Q: What does revM11 give for Na2CaHfTe4 (space group P2/m, no. 10) (at 4 GPa)?
A: The calculated VBM–CBM gap is 5.03 eV.